According to r2SCAN on HSE06 geometries, O(i) in rutile SnO2 [P42/mnm] (charge +1, spin 1/2, about C1 symmetry, nucleus: Sn with 6 O at 2.06 to 2.07 Å, 4.27 Å from the atom with the most spin) (remark: the isotropic part lacks core polarization) has an isotropic ¹¹⁹Sn hyperfine coupling constant A_iso of 12.2 MHz and an axial component b of the tin-119 hyperfine tensor (A∥ = A_iso + 2b) of -0.27 MHz.